According to r2SCAN+rVV10, 3C-silicon carbide [No. 216] has a net magnetic moment μ of 0.00 Bohr magnetons per atom.
At the r²SCAN level, As1 K1 Na2 O4 [No. 121] shows an electronic contribution to the dielectric constant from r2SCAN of 2.47.
According to r2SCANh, Cu1 Ga1 S1 Te1 [No. 9] has a cell volume per atom of 22.6 Å³/atom.
At the r²SCAN level, the (112) surface of Ta3Pt4 [I4/mmm] shows a surface energy σ of 2.19 J/m2.